DFT results

When ordered Cd0.5Zn0.5S0.75Se0.25 (P3m1) ((0001)-plane biaxial strain: -1.5%) is calculated with PBEsol, the theoretical smallest direct gap is 0.652 eV.
We ran MACE-MPA-0 (machine-learned potential) on NaLiCu2O2 (Immm) and found that its volume per atom is 14 Å3/atom.
When γ-indium monoselenide (R3m) is calculated with PBE+D3(BJ), the volume per atom is 29 Å3/atom.
We ran PBE on MnFeB8 (P2/m) (uniaxial strain ε = -3% along [001]) and found that its DOS within ~0.2 eV of E_F is 0.161 states/eV per atom, its spin polarisation in the vicinity of the Fermi level is -15.03 %, its highest spin moment of any atom is 0.464 μB and its uniaxial stress σ (positive in tension) is -26.68 GPa.
Experimentally, Ta0.5Hf0.5C (alloy, rock salt, Fm-3m) has a density of 13.6 g/cm³ (X-ray diffraction). When HfTaC2 (P4/mmm) is calculated with PBEsol, the mass per unit volume is 13.77 g/cc, the mean NN distance is 2.254 Å, the length of lattice vector a is 3.203 Å, the c-axis length is 4.508 Å and the average nearest-neighbor distance at the 6-coordinate Hf site is 2.261 Å.
When Ga6P2AsSb3 (Pmm2) is calculated with RPBE (remark: doubtful: the gap is so narrow that the bands may be inverted), the directional harmonic mean hole mass ⟨1/m_h*⟩⁻¹ is 0.072 mₑ.
When TiAlO3 (R32) is calculated with SCAN (remark: doubtful: it includes the strain energy of another functional's geometry), the heat of formation is -3.2 eV per atom.
When Pb3SnO4 (Pm) (+2% biaxial strain in the (001) plane, other dimensions held) is calculated with rev-vdW-DF2 (remark: doubtful: the k-points may have missed a band edge, or a crossing of bands), the conduction-band effective mass is 0.46 mₑ.